First-principles data

Task: estimate the DFT (PBEsol) result for Tl2SiS3 [C2/m, monoclinic].
Answer: hole effective mass (harmonic mean over directions) 0.583 mₑ

Task: estimate the hybrid DFT (HSE06) result for TaSn2PtSe8 [P3m1, trigonal].
Answer: density of states within about 0.4 eV of the Fermi energy 0.155 states/eV per atom

Q: What does PET-OMAD-S (machine-learned potential) give for Bi3SbS3 [P21/m]?
A: The V/N is 29.8 A^3/atom.

Q: What does DFT (PBEsol) give for Nd2AlNO3 [I4mm, tetragonal]?
A: The computed band gap is 0.00 eV.

Q: What does rVV10 give for OsS2Br12 [C2/m] (at 0.5 GPa)?
A: The largest atomic spin magnetic moment is 1.206 Bohr magnetons.

Q: What does DFT-LDA give for Ru2RhNi2Ga5 [R-3m, rhombohedral] (+1% [0001] uniaxial strain)?
A: The V/N is 12.6 A^3/atom.

Task: estimate the DFT (PBEsol) result for Zr4ZnC2Bi [P-6m2, hexagonal] (-1% biaxial strain parallel to (10-10)).
Answer: V/N 17.1 A^3/atom

Q: What does DFT (PBEsol) give for Pd2AlGe [P21/c, monoclinic] (same cell size and shape as Pd2AlSn)?
A: The density of states within about 0.4 eV of the Fermi energy is 0.320 states/eV per atom.

Q: What does r2SCAN+rVV10 give for Hf4WSe5Te5 [P3m1, trigonal]?
A: The D_calc is 7.937 g/cm^3, the average nearest-neighbor distance ⟨dNN⟩ is 2.710 Å, the a is 3.785 Å, the cell length c is 32.55 Å and the ⟨dNN⟩ (W site, 6-fold coordination) is 2.689 Å.

Q: What does DFT-LDA give for Sr3Al2O6 [I4/mmm, tetragonal] (+1.2% biaxial strain parallel to (100))?
A: The hole effective mass (harmonic mean over directions) is 1.062 mₑ.

Task: estimate the SCAN result for Hf2SnSiO8 [Imm2].
Answer: computed band gap 3.23 eV

Task: estimate the hybrid DFT (HSE06) result for Cs5AuO2Te [P4/mmm, tetragonal].
Answer: a 6.001 Å, cell length c 9.850 Å, D_calc 4.780 g/cm^3, average nearest-neighbor distance ⟨dNN⟩ 2.776 Å, shortest Te–X distance (X in the first shell) 3.989 Å and maximum first-shell bond length around tellurium 4.243 Å

Q: What does vdW-DF2 give for HgZn4S3Se2 [Imm2]?
A: The me* is 0.09 mₑ.

Q: What does TM give for SrNiPb2 [Cmcm] (at 3 GPa)?
A: The density of states within about 0.2 eV of the Fermi energy is 0.575 states/eV per atom.

Task: estimate the DFT (r2SCAN) result for ordered Sn0.25Ge0.75Se0.75Te0.25 [Amm2, orthorhombic].
Answer: E_f -0.18 eV/atom

Q: What does hybrid DFT (HSE06) give for Mg6GeO8 [Fm-3m, cubic] (under biaxial strain of +1.6% in the (001) plane, other dimensions fixed)?
A: The me* is 0.36 mₑ.